(001) BaMgS2 surface [No. 59], 9.4 Å slab / r2SCAN+D4+SOC / E_vac − E_VBM: 4.59 eV
(10-10) Ca6OSn2 surface [No. 164], 11.9 Å slab / r2SCAN+D3(BJ)-ATM / E_vac − E_VBM: 3.60 eV
(010) Al3GaP2Sb2 surface [No. 8], 8.2 Å slab / AM05 / E_vac − E_VBM: 4.99 eV
(010) AsRhS surface [No. 29], 5.8 Å slab / r2SCAN meta-GGA / E_vac − E_VBM: 5.09 eV
(101) Cs2I4Te surface [No. 139], 6.4 Å slab / HISS / E_vac − E_VBM: 5.91 eV
(11-20) AlIn3N3P surface [No. 156], 3.5 Å slab / HSE12 (remark: doubtful: this k-mesh is coarse for a metal) / E_vac − E_VBM: 6.12 eV
As2S2Se, isolated sheet / DFT (PBEsol) / E_vac − E_VBM: 5.60 eV
(101) AuLaO surface [No. 129], 3.5 Å slab / AM05 / E_vac − E_VBM: 3.55 eV
YCuSTe [P21/c], (100) surface, 12.4 Å film / MS1 / E_vac − E_VBM: 4.26 eV
(11-20) As2AuBa2Cu surface [No. 187], 11.0 Å slab / HSE06 hybrid DFT / E_vac − E_VBM: 3.49 eV
(100) AlBP2 surface [No. 31], 5.2 Å slab / HSE06 hybrid DFT / E_vac − E_VBM: 5.99 eV
MoSTe [No. 44], isolated sheet, 1L / rev-vdW-DF2 / E_vac − E_VBM: 5.38 eV
SiC, P substituting for Si in a sheet, 4.17% P / r2SCAN meta-GGA / E_vac − E_VBM: 3.22 eV
(001) scheelite-type EuMoO4 surface, 8.6 Å slab / DFT (PBEsol) / E_vac − E_VBM: 3.79 eV
(110) Cl6K2S surface [No. 12], 11.1 Å slab / r2SCAN+D3(BJ) / E_vac − E_VBM: 6.59 eV
F2O6P2Te [No. 147], isolated sheet, 1L / rev-vdW-DF2 / E_vac − E_VBM: 7.78 eV
I2OTa, isolated sheet / r2SCAN meta-GGA / E_vac − E_VBM: 5.28 eV
(11-20) LiLuSTe surface [No. 156], 10.2 Å slab / DFT-LDA / E_vac − E_VBM: 5.25 eV
Li2SrAsH [Cmcm], (100) surface, 4.2 Å film / DFT-LDA / E_vac − E_VBM: 3.73 eV
(100) Cd2OSe surface [No. 36], 3.7 Å slab / HSE06 hybrid DFT / E_vac − E_VBM: 6.46 eV
(11-20) BKS2 surface [No. 167], 7.8 Å slab / DFT (PBEsol) / E_vac − E_VBM: 4.30 eV
Pb3CdS2Se2 [R-3m], (10-10) surface, 6.0 Å film / DFT-LDA / E_vac − E_VBM: 5.02 eV
H2LiN, isolated sheet / v2-sregTM / E_vac − E_VBM: 4.51 eV
(100) InLaOSe2 surface [No. 129], 4.1 Å slab / DFT (PBEsol) / E_vac − E_VBM: 5.25 eV
(001) F6SnSr surface [No. 225], 8.7 Å slab / r2SCAN meta-GGA / E_vac − E_VBM: 9.66 eV
(110) AlCl6Fr2Na surface [No. 225], 14.6 Å slab / sX-LDA / E_vac − E_VBM: 7.43 eV
(010) O3SSr surface [No. 11], 10.5 Å slab / r2SCAN meta-GGA / E_vac − E_VBM: 6.02 eV
α-Cl2Mg, isolated sheet, 1L / HLE16 / E_vac − E_VBM: 10.20 eV
CrISe [No. 11], isolated sheet, 2 ML / HSE12s / E_vac − E_VBM: 5.95 eV
Sc2Te3 [R-3c], (0001) surface, 13.2 Å film / optPBE-vdW / E_vac − E_VBM: 5.65 eV
InAl2P2As [Cm], (010) surface, 6.0 Å film / r2SCAN meta-GGA / E_vac − E_VBM: 5.65 eV
GeSb2Te4 [Pbam], sheet, 2 layers / rev-vdW-DF2 / E_vac − E_VBM: 4.45 eV